The neutral B interstitial in Cu6 Pd6 Y1 (C2/m, no. 12) (26-atom supercell, referenced to the pure elements) was studied in HSE06 (remark: doubtful: it includes the strain energy of another functional's geometry), where its formation energy equals 0.44 eV.
Within BLYP, a neutral Cu-on-Mo antisite defect in Cu1 Mo2 Ti3 (P4/mmm, no. 123) (calculated in a cell of 24 atoms) is found to have a density of states within about 0.4 eV of the Fermi level of 1.072 states/eV per atom.
Within HSE06, Al3 Ge2 Pd1 Sr3 (P$\bar{6}$2m, no. 189) is found to have a calculated band gap of 0.00 eV.
Within PBEsol, Fe4 Mn2 Ni1 (Imm2, no. 44) (remark: doubtful: it relaxed to a cell whose proportions differ from the given one's by over 8%) is found to have a volume of 10.4 Å³/atom.